Calculated properties

We ran PBEsol ΔSCF on HSE06 geometries on a Si atom (bonded to 1 H at 1.46 Å, 2 O at 1.63 to 1.64 Å and 1 C at 1.88 Å; 1.7 Å from the defect's centre; 0.7 Å into the amorphous SiO2 from the interface) at an O vacancy (charge +2; 1.7 Å into the amorphous SiO2 from the interface) in a stack of SiO2 on a 4H-SiC(11-20) substrate (remark: atoms' shifts narrowly missed their lab check; one small model of the interface; a bond of the stack has broken; a final state kept from drawing electrons into an empty level; the frozen core made Si's shifts 12% too large in test molecules) and found that its Si 2p BE shift vs. the same atom without the defect is 0.45 eV, its initial-state contribution to the Si 2p core-level shift relative to the same atom without the defect is 0.55 eV and its Si 2p ΔBE, final-state part (with defect minus without, same atom) is -0.10 eV. When a Si atom (bonded to 1 F at 1.60 Å and 3 Si at 2.34 to 2.36 Å; bonded to the added F; 0.8 Å into the Si from the interface) at a Si dangling bond (backed by three Si, a centre of the Pb family) with added F (charge 0; 0.1 Å into the Si from the interface) in a stack of (110)Si/SiO2 structure is calculated with r2SCAN ΔSCF on HSE06 geometries (remark: atoms' shifts narrowly missed their lab check; one small model of the interface; the frozen core made Si's shifts 12% too large in test molecules), the Si 2p BE shift vs. the same atom without the defect is 1.02 eV. When a Si atom (bonded to 1 F at 1.60 Å and 3 Si at 2.32 to 2.34 Å; bonded to the added F; 1.1 Å into the Si from the interface) at a Si dangling bond (backed by three Si, a model of the Pb1 centre) with added F (charge 0; 0.4 Å into the Si from the interface) in a stack of Si4O5N2 on Si(001) is calculated with HSE06 ΔSCF (remark: atoms' shifts narrowly missed their lab check; one small model of the interface; the frozen core made Si's shifts 12% too large in test molecules), the Si 2p BE shift vs. the same atom without the defect is 1.06 eV. When C incorporated on the N sublattice complexed with C incorporated on the N sublattice in sinoite (disilicon dinitride oxide) (charge +2, atom: Si with 1 O at 1.58 Å, 1 N at 1.65 Å and 2 C at 1.75 to 1.94 Å, 1.8 Å from the defect) is calculated with PBEsol ΔSCF on r2SCAN geometries (remark: such values missed their lab check; the frozen core may make Si's shifts 10 to 20% too large), the Si 2p core-level binding energy shift from the defect-free crystal is 1.02 eV. When Ti incorporated on the Si sublattice complexed with a native C interstitial in 4H-silicon carbide (4H polytype, charge +2, on the Si site with 4 C at 1.88 to 1.89 Å and the C site with 4 Si at 1.89 Å, atom: Si with 4 C at 1.84 to 1.89 Å, 1.9 Å from the defect) is calculated with HSE06 ΔSCF on r2SCAN geometries (remark: such values missed their lab check; the frozen core may make Si's shifts 10 to 20% too large), the Si 2p BE shift referenced to the same crystallographic site in the pristine host is 1.24 eV and the Si 2p XPS chemical shift vs. the mean of all silicon sites in the defect-free crystal is 1.26 eV. We ran HSE06 ΔSCF on a Si atom (bonded to 3 O at 1.62 to 1.64 Å and 1 Si at 2.41 Å; 1.3 Å from the defect's centre; 2.6 Å into the amorphous SiO2 from the interface) at an O vacancy (charge 0; 3.4 Å into the amorphous SiO2 from the interface) in a stack of film of SiO2 on (110) Si0.75Ge0.25 fully strained to Si (remark: atoms' shifts narrowly missed their lab check; one small model of the interface; the frozen core made Si's shifts 12% too large in test molecules; includes this model's interface dipole) and found that its Si 2p binding energy shift referenced to the average in the interior of defect-free Si0.75Ge0.25 is 3.09 eV. We ran r2SCAN ΔSCF on HSE06 geometries on a Si atom (bonded to 4 O at 1.58 to 1.77 Å; 2.4 Å from the defect's centre; 5.3 Å into the amorphous SiO2 from the other interface) at interstitial H (charge +1; 5.7 Å into the amorphous SiO2 from the interface) in a stack of amorphous HfO2 on amorphous SiO2 (remark: atoms' shifts narrowly missed their lab check; one small model of the interface; the frozen core made Si's shifts 12% too large in test molecules) and found that its Si 2p BE shift vs. the same atom without the defect is 1.64 eV. When a Si atom (bonded to 3 Si at 2.35 to 2.42 Å; 3.5 Å from the defect's centre; 3.4 Å into the Si from the interface) at a Si vacancy (charge -2; 3.4 Å into the Si from the interface) in a stack of pseudomorphic Si0.5Ge0.5/Si(001) is calculated with r2SCAN ΔSCF on HSE06 geometries (remark: atoms' shifts narrowly missed their lab check; one small model of the interface; the frozen core made Si's shifts 12% too large in test molecules; includes this model's interface dipole), the Si 2p binding energy shift referenced to the average in the interior of defect-free Si0.5Ge0.5 is -0.90 eV.